Calculated properties

| compound | symmetry | functional | result |
|---|---|---|---|
| Cd4TeS3 | R3m | r²SCAN+rVV10 | root-mean-square displacement of Cd along one axis at 298 K 0.149 angstrom; root-mean-square displacement of Te along one axis at 298 K 0.149 angstrom; root-mean-square displacement of S along one axis at 298 K 0.127 angstrom |
| HgCd₂Te₃ | Cmc2₁, orthorhombic | r²SCAN+rVV10 | root-mean-square displacement of Hg along one axis at 298 K 0.200 angstrom; root-mean-square displacement of Cd along one axis at 298 K 0.168 angstrom; root-mean-square displacement of Te along one axis at 298 K 0.146 angstrom |
| Sr₃VN₃ | Cmcm, orthorhombic | r2SCAN meta-GGA | root-mean-square displacement of Sr along one axis at 298 K 0.091 angstrom; root-mean-square displacement of V along one axis at 298 K 0.072 angstrom; root-mean-square displacement of N along one axis at 298 K 0.097 angstrom |
| Ca3BCNCl2 | Pnma | r2SCAN meta-GGA | root-mean-square displacement of Ca along one axis at 298 K 0.096 angstrom; root-mean-square displacement of B along one axis at 298 K 0.088 angstrom; root-mean-square displacement of C along one axis at 298 K 0.094 angstrom; root-mean-square displacement of N along one axis at 298 K 0.105 angstrom; root-mean-square displacement of Cl along one axis at 298 K 0.108 angstrom |
| CaCu5-type YCu5 | P6/mmm | r2SCAN meta-GGA | root-mean-square displacement of Y along one axis at 298 K 0.091 angstrom; root-mean-square displacement of Cu along one axis at 298 K 0.086 angstrom |
| La₂MnGaO₆ | P2₁/c, monoclinic | r²SCAN+U | root-mean-square displacement of La along one axis at 298 K 0.072 angstrom; root-mean-square displacement of Mn along one axis at 298 K 0.060 angstrom; root-mean-square displacement of Ga along one axis at 298 K 0.061 angstrom; root-mean-square displacement of O along one axis at 298 K 0.084 angstrom |
| HfZrSeS₅ | Pm, monoclinic | r²SCAN+rVV10 | root-mean-square displacement of Hf along one axis at 298 K 0.080 angstrom; root-mean-square displacement of Zr along one axis at 298 K 0.080 angstrom; root-mean-square displacement of Se along one axis at 298 K 0.099 angstrom; root-mean-square displacement of S along one axis at 298 K 0.095 angstrom |
| TiVO₄ | C2/m, monoclinic | r²SCAN+U | root-mean-square displacement of Ti along one axis at 298 K 0.066 angstrom; root-mean-square displacement of V along one axis at 298 K 0.062 angstrom; root-mean-square displacement of O along one axis at 298 K 0.084 angstrom |
| defect pyrochlore CsFe₂F₆ | Pnma, orthorhombic | r²SCAN+U | root-mean-square displacement of Cs along one axis at 298 K 0.158 angstrom; root-mean-square displacement of Fe along one axis at 298 K 0.092 angstrom; root-mean-square displacement of F along one axis at 298 K 0.132 angstrom |
| YCuZnP₂ | P3m1, trigonal | r2SCAN meta-GGA | root-mean-square displacement of Y along one axis at 298 K 0.076 angstrom; root-mean-square displacement of Cu along one axis at 298 K 0.105 angstrom; root-mean-square displacement of Zn along one axis at 298 K 0.094 angstrom; root-mean-square displacement of P along one axis at 298 K 0.077 angstrom |
| yttrium borate | Cmcm, orthorhombic | r2SCAN meta-GGA | root-mean-square displacement of Y along one axis at 298 K 0.060 angstrom; root-mean-square displacement of B along one axis at 298 K 0.062 angstrom; root-mean-square displacement of O along one axis at 298 K 0.070 angstrom |
| Ag₂AuAlF₆ | C2/m, monoclinic | r2SCAN meta-GGA | root-mean-square displacement of Ag along one axis at 298 K 0.128 angstrom; root-mean-square displacement of Au along one axis at 298 K 0.116 angstrom; root-mean-square displacement of Al along one axis at 298 K 0.101 angstrom; root-mean-square displacement of F along one axis at 298 K 0.144 angstrom |
| LaAg3(CN)6·3H2O | P63/mcm | r²SCAN+rVV10 | root-mean-square displacement of Ag along one axis at 298 K 0.166 angstrom; root-mean-square displacement of La along one axis at 298 K 0.101 angstrom; root-mean-square displacement of C along one axis at 298 K 0.150 angstrom; root-mean-square displacement of O along one axis at 298 K 0.211 angstrom; root-mean-square displacement of N along one axis at 298 K 0.160 angstrom; root-mean-square displacement of H along one axis at 298 K 0.235 angstrom |
| CuRhSnSe4 | Imma | r2SCAN meta-GGA | root-mean-square displacement of Cu along one axis at 298 K 0.114 angstrom; root-mean-square displacement of Rh along one axis at 298 K 0.070 angstrom; root-mean-square displacement of Sn along one axis at 298 K 0.089 angstrom; root-mean-square displacement of Se along one axis at 298 K 0.081 angstrom |
| B2AsP | I-42d | r2SCAN meta-GGA | root-mean-square displacement of B along one axis at 298 K 0.062 angstrom; root-mean-square displacement of As along one axis at 298 K 0.052 angstrom; root-mean-square displacement of P along one axis at 298 K 0.053 angstrom |
| HoCr₆Ge₆ | Amm2, orthorhombic | r2SCAN meta-GGA | root-mean-square displacement of Ho along one axis at 298 K 0.073 angstrom; root-mean-square displacement of Cr along one axis at 298 K 0.072 angstrom; root-mean-square displacement of Ge along one axis at 298 K 0.079 angstrom |
| OsPS | P2₁/c, monoclinic | r2SCAN meta-GGA | root-mean-square displacement of Os along one axis at 298 K 0.043 angstrom; root-mean-square displacement of P along one axis at 298 K 0.054 angstrom; root-mean-square displacement of S along one axis at 298 K 0.053 angstrom |
| olivine-type lithium zinc bromide | - | r2SCAN meta-GGA | root-mean-square displacement of Li along one axis at 298 K 0.210 angstrom; root-mean-square displacement of Zn along one axis at 298 K 0.145 angstrom; root-mean-square displacement of Br along one axis at 298 K 0.146 angstrom |
| manganese bismuth telluride | R-3m, rhombohedral | r²SCAN+rVV10 | root-mean-square displacement of Bi along one axis at 298 K 0.119 angstrom; root-mean-square displacement of Mn along one axis at 298 K 0.121 angstrom; root-mean-square displacement of Te along one axis at 298 K 0.109 angstrom |
| Sr₄(CN₂)N₂ | Pnma, orthorhombic | r2SCAN meta-GGA | root-mean-square displacement of Sr along one axis at 298 K 0.101 angstrom; root-mean-square displacement of C along one axis at 298 K 0.116 angstrom; root-mean-square displacement of N along one axis at 298 K 0.129 angstrom |
| mullite-type YMn₂O₅ | - | r²SCAN+U | root-mean-square displacement of Y along one axis at 298 K 0.061 angstrom; root-mean-square displacement of Mn along one axis at 298 K 0.056 angstrom; root-mean-square displacement of O along one axis at 298 K 0.071 angstrom |
| MnFe₃Te₄ | Cm, monoclinic | r2SCAN meta-GGA | root-mean-square displacement of Mn along one axis at 298 K 0.115 angstrom; root-mean-square displacement of Fe along one axis at 298 K 0.129 angstrom; root-mean-square displacement of Te along one axis at 298 K 0.122 angstrom |
| Ca2MoN3 | P-1 | r2SCAN meta-GGA | root-mean-square displacement of Ca along one axis at 298 K 0.091 angstrom; root-mean-square displacement of Mo along one axis at 298 K 0.067 angstrom; root-mean-square displacement of N along one axis at 298 K 0.100 angstrom |
| ZrCoSn | P-62m | r2SCAN meta-GGA | root-mean-square displacement of Zr along one axis at 298 K 0.069 angstrom; root-mean-square displacement of Co along one axis at 298 K 0.079 angstrom; root-mean-square displacement of Sn along one axis at 298 K 0.066 angstrom |